DFT (r2SCAN) run on Pb5Zr4TiO15 (space group Cm) finished: elastic constant (C46) = 10.8 GPa
DFT (r2SCAN) run on YbGa2Ge3 (space group Cmc2_1) finished: electrons per atom (filled shells, Yb 5d) = 1.7, band centre from the Fermi level (filled shells, Yb 5d) = -4.92 eV, electrons per atom (filled shells, Yb 4f) = 13.8, band centre from the Fermi level (filled shells, Yb 4f) = -0.33 eV, electrons per atom (filled shells, Ga 4s) = 1.0, band centre from the Fermi level (filled shells, Ga 4s) = -7.33 eV